Calculated properties

| compound | symmetry | case | theory | remark | result | experimental value |
|---|---|---|---|---|---|---|
| kyanite (Al2SiO5) | P-1 | neutral Si vacancy (site 1 of 2), 32-atom cell, from the pure elements | r²SCAN+D4 | doubtful: it includes the strain energy of another functional's geometry | formation energy E_f 15.11 eV | - |
| monoclinic hafnia (0 1 0) surface | - | 10.4 Å thick film | SevenNet-0 (machine-learned potential) | - | surface formation energy 2.30 J/m^2 | - |
| dhcp palladium (10-10) surface | - | 7.1 Å thick film | RPBE | - | E_vac − E_F 5.03 eV | Pd (Fm-3m): work function 5.12 eV (given as chemical potential of solid metal) |
| TiAs | P63/mmc | (11-20) surface, 7.3 Å film | PBE | - | density of states within about 0.2 eV of the Fermi energy 0.845 states/eV per atom | - |
| Ga₄PN₃ | P-43m, no. 215 | - | PET-MAD-S 1.6+D3(BJ) (machine-learned potential) | - | average volume per atom 13.2 Å3/atom | - |
| ordered Sr₂Mg₀.₅Zn₀.₅N₂ (1 0 0) surface | Cmmm, no. 65 | 5.4 Å thick film | PBEsol | - | ionization potential 2.94 eV | - |
| Pd₁₆SbPI₂ | I-4, no. 82 | - | PBE | - | mass density 10.20 g/cm³; average nearest-neighbor distance ⟨d_NN⟩ 2.506 angstrom; lattice parameter a 7.644 angstrom; unit-cell parameter c 11.75 angstrom; mean interatomic distance between phosphorus and its 8 nearest neighbouring atoms 2.397 angstrom; mean interatomic distance between antimony and its 8 nearest neighbouring atoms 2.585 angstrom | - |
| α-silicon nitride | P31c, no. 159 | substitutional C on the N site (C_N) (site 2 of 4), 1-in-16 replacement | PBE+D3 | doubtful: it includes the strain energy of another functional's geometry | substitution energy 3.27 eV | - |
| SiS2 | - | (110) film, about 14 Å thick | r2SCAN | - | electron affinity 4.26 eV | - |
| Sb2ScFeO6 | R3m | - | LDA | not the ground state | net spin moment 0.50 μB/atom | - |
| MgGa₂GeN₄ | I-4, no. 82 | neutral Mg vacancy (V_Mg), supercell size: 40 atoms | r²SCAN+D3(BJ)-ATM | - | total magnetic moment per cell 2 μ_B; maximum spin magnetic moment on a single atom 0.314 μ_B | - |
| 1T-tin diselenide | P-3m1, no. 164 | 2D sheet, 1-layer slab | LDA | - | electron affinity 5.54 eV | SnSe2 (P-3m1): electron affinity 5.18 eV (n-type) |